Computed values

## Gd3IO8 (Cmcm, #63)
r²SCAN shifted to the HSE06 gap results
long-wavelength refractive index: 2.01
high-frequency dielectric constant: 4.06
n at 589 nm: 2.05
birefringence in the long-wavelength limit: 0.009
birefringence (λ = 589 nm): 0.009
νd: 41

## Y2PtCuGa4 (Amm2, #38)
r²SCAN results
elastic constant C44: 54.6 GPa
elastic constant C55: 64.5 GPa
elastic constant C66: 93.0 GPa

## Pd2Au3 (P4/mmm)
r²SCAN results
nearest-neighbour bond length d(Pd–Au): 2.77 Å
shortest Au–Au distance: 2.83 Å

## SrCu6Ga6 (Immm, #71)
r²SCAN results
D(EF): 0.29 per eV per atom